DFT results

[SevenNet-l3i5 (machine-learned potential)] rhombohedral barium manganate(V) (#166), uniaxial strain ε = +0.5% along [0001]: elastic strain energy = 0.102 meV per atom, σ (uniaxial, tension positive) = 0.423 GPa